Simulation summary

Calculations on orthorhombic LiNa2Rh3Sn3Zr3 (space group Imm2) with SG4 yield a cell volume per atom of 17 Å³/atom.